Crystal	Symmetry	System	Functional	Remark	Result
zincblende SiC	-	substitutional lithium on the carbon site (Li_{C}), Q = +1 e, N_unpaired = 2, Li shifted off the lattice site (quasi-interstitial with adjacent vacancy), free-carrier scattering omitted	HSE06 (partly with r2SCAN force constants) + T-matrix and Boltzmann transport	the same calculation in r2SCAN missed its lab check on dopants that give free carriers; the defect's scattering is probably a little low; leaves out scattering by the defect's spin or reorientation; may not be converged in the phonon mesh; rough, as it's largely extrapolated to long waves; from a small supercell, whose images affect the defect strongly; rough, as a distortion around the defect is nearly unstable	lattice thermal conductivity at 300 K for a defect concentration of 1 × 10²¹ cm⁻³ 17.5 W/m-K
diamond cubic Si	Fd-3m	Se on Si's site, neutral	PBEsol (partly with r2SCAN force constants) + T-matrix and Boltzmann transport	the same calculation in r2SCAN missed its lab check; rough, as its electronic state depends on the k-points; the force constants are rough; sensitive to a small gap between the defect's levels	κ_L at 300 K with 1 × 10¹⁷ defects/cm³ 131 W/m-K; lattice component of the thermal conductivity at 300 K with 1 × 10¹⁸ defects per cm³ 127 W/m-K; phononic thermal conductivity at 300 K with 1 × 10¹⁹ defects per cubic centimetre 105 W/m-K; lattice thermal conductivity (LTC) with 1 × 10^20 defects/cm^3 at T = 300 K 58.2 W/m-K
cubic AlP	-	substitutional tin on the phosphorus site (Sn_{P}), defect conc. 1E20/cm3, q = +1, 2 unpaired e⁻, excl. free-carrier scattering	r2SCAN + T-matrix and Boltzmann transport	this method missed its lab check on dopants that give free carriers; the defect's scattering is probably a little low; leaves out scattering by the defect's spin or reorientation; rough, as its electronic state depends on the k-points	κ_L (300 K, defect IFC perturbation only) 33.3 W/m-K
zinc-blende ZnSe	F-43m	Si on Zn's site, charge +2, no free-carrier scattering, 1e20 defects/cm³	r2SCAN + T-matrix and Boltzmann transport	this method missed its lab check on dopants that give free carriers; the defect's scattering is probably a little low	κ_L (300 K, defect IFC perturbation only) 13.8 W/m-K
zinc-blende BP	F-43m	interstitial Cl, charge +1, no free-carrier scattering	r2SCAN + T-matrix and Boltzmann transport	this method missed its lab check on dopants that give free carriers	κ_L at 300 K with 1 × 10¹⁷ defects/cm³ 471 W/m-K; lattice component of the thermal conductivity at 300 K with 1 × 10¹⁸ defects per cm³ 457 W/m-K; phononic thermal conductivity at 300 K with 1 × 10¹⁹ defects per cubic centimetre 374 W/m-K; lattice thermal conductivity (LTC) with 1 × 10^20 defects/cm^3 at T = 300 K 191 W/m-K; lattice thermal conductivity at 300 K for a defect concentration of 1 × 10²¹ cm⁻³ 66.1 W/m-K
rhombohedral ZnInGaO₄	R3m, rhombohedral	substitutional arsenic on the gallium site (As_{Ga}), ordered cell, neutral defect density 1e20 cm⁻³	PBEsol (partly with r2SCAN force constants) + T-matrix and Boltzmann transport	the same calculation in r2SCAN missed its lab check; the real, disordered material conducts heat much less well	phonon thermal conductivity parallel to the c-axis at T = 300 K 13.6 W/m-K
wurtzite InN	P63mc	Ti on In's site, charge +1, no free-carrier scattering, averaged over directions	HSE06 (partly with r2SCAN force constants) + T-matrix and Boltzmann transport	the same calculation in r2SCAN missed its lab check on dopants that give free carriers; the defect's scattering is probably a little low; from a small supercell, whose images affect the defect strongly	κ_L at 300 K with 1 × 10¹⁷ defects/cm³ 132 W/m-K; lattice component of the thermal conductivity at 300 K with 1 × 10¹⁸ defects per cm³ 130 W/m-K; phononic thermal conductivity at 300 K with 1 × 10¹⁹ defects per cubic centimetre 114 W/m-K; lattice thermal conductivity (LTC) with 1 × 10^20 defects/cm^3 at T = 300 K 74.9 W/m-K; lattice thermal conductivity at 300 K for a defect concentration of 1 × 10²¹ cm⁻³ 32.8 W/m-K
monoclinic HfO₂	-	substitutional manganese on the hafnium site (Mn_{Hf}), defects with charge -2 and 5 unpaired electrons, no phonon scattering by free carriers, mean over crystal directions	HSE06 (partly with r2SCAN force constants) + T-matrix and Boltzmann transport	the same calculation in r2SCAN missed its lab check on dopants that give free carriers; the defect's scattering is probably a little low; leaves out scattering by the defect's spin or reorientation; the host's anharmonic force constants fit less well than usual	κ_L at 300 K with 1 × 10¹⁷ defects/cm³ 13.1 W/m-K; lattice component of the thermal conductivity at 300 K with 1 × 10¹⁸ defects per cm³ 13.0 W/m-K; phononic thermal conductivity at 300 K with 1 × 10¹⁹ defects per cubic centimetre 12.9 W/m-K; lattice thermal conductivity (LTC) with 1 × 10^20 defects/cm^3 at T = 300 K 11.5 W/m-K; lattice thermal conductivity at 300 K for a defect concentration of 1 × 10²¹ cm⁻³ 6.84 W/m-K
beta-Si₃N₄	-	platinum in an interstitial position (Ptᵢ), neutral charge state, isotropic average	PBEsol (partly with r2SCAN force constants) + T-matrix and Boltzmann transport	the same calculation in r2SCAN missed its lab check; may not be converged in the phonon mesh; the change in the bonds probably reaches beyond the atoms calculated; this method makes the pure crystal's conductivity far too high	κ_L at 300 K with 1 × 10¹⁷ defects/cm³ 162 W/m-K; lattice component of the thermal conductivity at 300 K with 1 × 10¹⁸ defects per cm³ 159 W/m-K; phononic thermal conductivity at 300 K with 1 × 10¹⁹ defects per cubic centimetre 139 W/m-K; lattice thermal conductivity (LTC) with 1 × 10^20 defects/cm^3 at T = 300 K 81.2 W/m-K; lattice thermal conductivity at 300 K for a defect concentration of 1 × 10²¹ cm⁻³ 22.5 W/m-K
alpha-Ge	-	substitutional sodium atom (Na_{Ge}), charge state -3, off-site Na (interstitial–vacancy-like), free-carrier scattering neglected, defect concentration 1×10²⁰ cm⁻³	PBEsol (partly with r2SCAN force constants) + T-matrix and Boltzmann transport	the same calculation in r2SCAN missed its lab check on dopants that give free carriers; from a small supercell, whose images affect the defect strongly; the host's gap nearly or wholly closes in this functional; rough, as an atom is too loosely held to be harmonic; sensitive to a small gap between the defect's levels	κ_lat at 300 K with boundary scattering (L = 20 nm) 4.56 W/m-K; κ_lat at 300 K with boundary scattering (L = 100 nm) 7.08 W/m-K; κ_lat at 300 K with boundary scattering (L = 1000 nm) 10.3 W/m-K
zinc-blende boron nitride	-	Cu substituting for B, -1 charge state with 1 unpaired e⁻, excluding scattering by free carriers	r2SCAN + T-matrix and Boltzmann transport	this method missed its lab check on dopants that give free carriers; the defect's scattering is probably a little low; leaves out scattering by the defect's spin or reorientation; rough, as it's largely extrapolated to long waves; rough, as its electronic state depends on the k-points; the force constants are rough	lattice thermal conductivity at 300 K for a defect concentration of 1 × 10²¹ cm⁻³ 82.1 W/m-K
bixbyite In₂O₃	-	substitutional lanthanum on the indium site (La_{In}), 1 × 10²⁰ cm⁻³ defects in the +2 charge state on C2 indium sites, excluding phonon scattering by free carriers	r2SCAN + T-matrix and Boltzmann transport	this method missed its lab check on dopants that give free carriers; the defect's scattering is probably a little low; rough, as an atom is too loosely held to be harmonic	κ_lat at 300 K with boundary scattering (L = 20 nm) 2.97 W/m-K; κ_lat at 300 K with boundary scattering (L = 100 nm) 4.03 W/m-K; κ_lat at 300 K with boundary scattering (L = 1000 nm) 5.60 W/m-K